Calculated properties

We ran r²SCAN molecular dynamics on the recoil ejection of GeF from the surface of initially bare Ge(100), with buckled dimers (p(2×2)), then modified (added F: 4.7 per nm²) (kick along the outward normal to the group GeF as a whole, which has 3 Ge-Ge bonds to the surface and whose Ge lies 1.64 Å below the highest atom, 1.28 nm² cell at 0 K, one trajectory after a recoil of 6.046 eV) and found that its kinetic energy of the GeF along the normal (at 165.71 fs) is 0.77 eV and its kinetic energy of the GeF along the normal (at 208.21 fs) is 0.58 eV.